Ti2NbVO8 (space group P1), neutral Nb antisite on the Ti site (site 2 of 2), 36-atom supercell
functional: DFT (LDA)
average outward movement of the atoms coordinating the defect site: 0.012 Å
largest host-atom relaxation distance: 0.126 Å

GaAl5N4As2 (space group P3m1), neutral Al vacancy (site 4 of 5), 36-atom cell
functional: DFT-PBE
average outward movement of the atoms coordinating the defect site: 0.417 Å
largest host-atom relaxation distance: 0.423 Å

HfSn2GeO8 (space group Imm2), neutral Hf-on-Sn antisite (site 1 of 2), 36-atom cell
functional: DFT (r2SCAN)
average outward movement of the atoms coordinating the defect site: -0.001 Å
largest host-atom relaxation distance: 0.016 Å

Cd3SiO5 (space group P4/nmm), neutral Cd vacancy (5-fold site), 36-atom cell
functional: DFT-PBE
average outward movement of the atoms coordinating the defect site: 0.092 Å
largest host-atom relaxation distance: 0.268 Å

InGa2Al3As6 (space group P1), neutral In-on-Al antisite (site 3 of 3), 24-atom cell
functional: DFT-PBE
average outward movement of the atoms coordinating the defect site: 0.126 Å
largest host-atom relaxation distance: 0.169 Å

tetragonal perovskite BTO, neutral Ti antisite on the Ba site, 40-atom supercell
functional: DFT-PBE
average outward movement of the atoms coordinating the defect site: -0.046 Å
largest host-atom relaxation distance: 0.188 Å

Cu2InScO4 (space group P-3m1), neutral Sc vacancy, 32-atom supercell
functional: DFT-PBEsol
average outward movement of the atoms coordinating the defect site: 0.222 Å
largest host-atom relaxation distance: 0.233 Å

AlGaO3 (space group R3c), neutral Al vacancy, 40-atom supercell
functional: DFT-PBE
average outward movement of the atoms coordinating the defect site: 0.176 Å
largest host-atom relaxation distance: 0.289 Å

LiSbTi2S6 (space group R3), neutral Li antisite on the Ti site (site 2 of 2), 30-atom supercell
functional: DFT-PBE
average outward movement of the atoms coordinating the defect site: 0.146 Å
largest host-atom relaxation distance: 0.441 Å

In2AlSb3 (space group P3m1), neutral In vacancy (site 1 of 4), 36-atom supercell
functional: DFT-PBE
average outward movement of the atoms coordinating the defect site: -0.447 Å
largest host-atom relaxation distance: 0.458 Å

germanium (space group I41/amd), neutral monovacancy, biaxially strained by +0.5% in the (001) plane, cell of 32 atoms
functional: DFT-PBEsol
average outward movement of the atoms coordinating the defect site: -0.382 Å
largest host-atom relaxation distance: 0.385 Å

ordered W0.5Mo0.5N (space group P63/mmc), neutral W vacancy, 32-atom supercell
functional: DFT-PBEsol
average outward movement of the atoms coordinating the defect site: -0.005 Å
largest host-atom relaxation distance: 0.105 Å

Ta3NbC4 (space group Pm-3m), neutral Ta vacancy, 32-atom cell
functional: DFT-PBE
average outward movement of the atoms coordinating the defect site: 0.020 Å
largest host-atom relaxation distance: 0.080 Å

tin triphosphide (space group R-3m), neutral Sn antisite on the P site, 32-atom supercell
functional: DFT-PBE
average outward movement of the atoms coordinating the defect site: 0.180 Å
largest host-atom relaxation distance: 0.182 Å

NbWTi2O8 (space group Cm), neutral W antisite on the Ti site (site 1 of 2), 36-atom supercell
functional: DFT (r2SCAN)
average outward movement of the atoms coordinating the defect site: -0.023 Å
largest host-atom relaxation distance: 0.151 Å

ordered Sn0.0625Ge0.0625Si0.875 (space group P-42m), neutral Si vacancy (site 5 of 5), 32-atom supercell
functional: DFT (LDA)
average outward movement of the atoms coordinating the defect site: -0.190 Å
largest host-atom relaxation distance: 0.206 Å

ordered Ta0.25Nb0.75N (space group Pmm2), neutral Ta antisite on the Nb site (site 1 of 3), 32-atom supercell
functional: DFT-PBEsol
average outward movement of the atoms coordinating the defect site: -0.009 Å
largest host-atom relaxation distance: 0.010 Å

HfCoNiSi2 (space group I-4m2), neutral Ni-on-Co antisite, 25-atom cell
functional: DFT-PBEsol
average outward movement of the atoms coordinating the defect site: 0.010 Å
largest host-atom relaxation distance: 0.017 Å

ordered W0.5Mo0.5 (space group Imma), neutral W vacancy, 36-atom supercell
functional: DFT (r2SCAN)
average outward movement of the atoms coordinating the defect site: -0.011 Å
largest host-atom relaxation distance: 0.030 Å

ZrPtS2Se2 (space group P3m1), neutral Se-on-Pt antisite, 24-atom cell
functional: r2SCAN+D3(BJ)
average outward movement of the atoms coordinating the defect site: 0.135 Å
largest host-atom relaxation distance: 0.178 Å

TiNbCN (space group R3m), neutral Nb antisite on the Ti site, 28-atom supercell
functional: DFT (r2SCAN)
average outward movement of the atoms coordinating the defect site: 0.030 Å
largest host-atom relaxation distance: 0.035 Å

TaCuAl (space group Amm2), neutral Al vacancy (next to 2 Al, 4 Cu and 6 Ta), 36-atom supercell
functional: DFT (r2SCAN)
average outward movement of the atoms coordinating the defect site: -0.040 Å
largest host-atom relaxation distance: 0.151 Å

ordered Hf0.5Zr0.5O2 (space group Pc), neutral Zr vacancy, 24-atom supercell
functional: DFT-PBEsol
average outward movement of the atoms coordinating the defect site: 0.223 Å
largest host-atom relaxation distance: 0.860 Å

Hf3Zr2N5 (space group C2/m), neutral Zr vacancy, 30-atom cell
functional: DFT (r2SCAN)
average outward movement of the atoms coordinating the defect site: 0.079 Å
largest host-atom relaxation distance: 0.100 Å